Computed values

crystal & symmetry & case & functional & remark & result \\
\hline
ordered Hf$_{0.5}$Zr$_{0.5}$O$_{2}$ & P$\bar{4}$m2, No. 115 & external pressure of 4 GPa & rev-vdW-DF2 & doubtful & hole eff. mass (directional harmonic avg.) 1.626 mₑ \\
Sr2GaSbO6 & P4/mmm & - & HSE06 & - & calculated direct band gap 2.518 eV \\
Ca3Ag3SbPAs & P-6 & - & rSCAN & - & atomic volume 22.0 Å3/atom \\
NaAuZnO$_{2}$ & I4mm, No. 107 & external pressure of 7.5 GPa & PBEsol & - & atomic volume 12.9 Å3/atom \\
MgTaSc$_{2}$ & Pmm2, No. 25 & external pressure of 8 GPa & PBEsol & - & a 2.918 angstrom; length of lattice vector b 4.761 angstrom; length of lattice vector c 5.468 angstrom; density 6.453 g/cm³; mean NN distance 2.913 angstrom; average distance from the Ta site to its 12 nearest neighbors 2.986 angstrom \\
PtCu & P4/mmm, No. 123 & external pressure of 9 GPa & MEAM (force field) & - & lowest optical phonon frequency at Γ (imaginary shown as negative) 171.4 1/cm \\
Ti$_{3}$NiSi$_{4}$ & Pm, No. 6 & +2.25% biaxial strain parallel to (001), zero out-of-plane strain & r2SCAN & - & density of states N(E) averaged over approximately E$_{F}$ ± 0.2 eV 0.460 states/eV per atom \\
Mg$_{5}$ZnSe$_{6}$ & P4/mmm, No. 123 & - & PBEsol & - & elastic stiffness constant C$_{13}$ 37.04 GPa; elastic stiffness constant C$_{33}$ 128.8 GPa; elastic stiffness constant C$_{44}$ 43.11 GPa \\